Computed values

amorphous InGaZnO4, Ga atom (neighbours O at 1.83, 1.86, 1.88 and 1.89 Å; nearest metal Ga at 3.10 Å; 2.83 Å from the defect) at interstitial H (charge 0; as H on metal; nearest metals Zn at 1.8 Å, Ga at 2.5 Å, Ga at 2.6 Å, Ga at 2.8 Å and Zn at 2.9 Å) | HSE06 on r2SCAN geometries (remark: a learned potential made the glass; the structure isn't a minimum in HSE06; this form is never the stable one in HSE06) | net s spin on the atom (in its PAW sphere) -0.001 electrons | net p spin on the atom (in its PAW sphere) -0.002 electrons | net d spin on the atom (in its PAW sphere) 0.000 electrons